DFT results

* fcc Ag: AM05 density of states within about 0.2 eV of the Fermi level 0.270 states/eV per atom, mean Fermi velocity 14.00 10⁵ m/s
* ZrTaSiN (#160): DFT-LDA density of states within about 0.2 eV of the Fermi level 0.422 states/eV per atom, mean Fermi velocity 4.357 10⁵ m/s